Crystal	System	Theory	Remark	E_B(N 1s) (adsorbate-free surface E_vac = 0, calibrated to one experimental line) [eV]	Nitrogen 1s core-electron binding energy shift (ΔCEBE) from the same level in the substrate [eV]
β-Si3N4(0001) with 6.0 NH2 and 6.0 NH per nm²	surface N atom (bonded to H and Si, and to Zr of the adsorbate; accepting an H bond from N, donating an H bond to N; 0.1 Å above the adsorbate-free surface's top heavy atom) beside the adsorbed product of the step N-H* + Zr(NEtMe)4 → N-Zr(NEtMe)3* + HNEtMe, coverage 0.67 per nm²	HSE06 ΔSCF on r²SCAN+rVV10 geometries	its lab check passed, but had no case like this; the product may have lower forms	400.23	-0.21